With PBEsol, we obtain for tetragonal Fe3Mn5 (I4/mmm) (remark: doubtful) a density of states within about 0.2 eV of the Fermi energy of 1.504 states/eV per atom.